DFT (r2SCAN) gives Be on Ga's site in β-Ga2O3 in C2/m (tetrahedral Ga site, charge +1) an on-site force constant of Be along the softest direction of 7.4 eV/Å², an on-site force constant of Be along the intermediate principal axis of 19.4 eV/Å² and a largest eigenvalue of the on-site force-constant matrix of Be of 20.0 eV/Å².